{"compound": "Ba4Pt", "space_group": "Cmce", "method": "r2SCAN+rVV10", "layer thickness d (between outermost atomic centres) [Å]": 4.97, "bulk layer spacing d [Å]": 7.90, "closest interlayer contact distance [Å]": 4.61}
{"compound": "BaCoSi", "space_group": "P4/nmm", "method": "r2SCAN+rVV10", "layer thickness d (between outermost atomic centres) [Å]": 5.69, "relaxation strain of the exfoliated layer [%]": 0.0, "bulk layer spacing d [Å]": 9.92, "closest interlayer contact distance [Å]": 4.99}
{"compound": "In2GaF5", "space_group": "C2/c", "method": "r2SCAN+rVV10", "layer thickness d (between outermost atomic centres) [Å]": 4.67, "bulk layer spacing d [Å]": 7.41, "closest interlayer contact distance [Å]": 3.50}
{"compound": "Al2Si2O5(OH)4", "space_group": "P1", "method": "r2SCAN+rVV10", "layer thickness d (between outermost atomic centres) [Å]": 5.25, "bulk layer spacing d [Å]": 7.06, "closest interlayer contact distance [Å]": 1.99}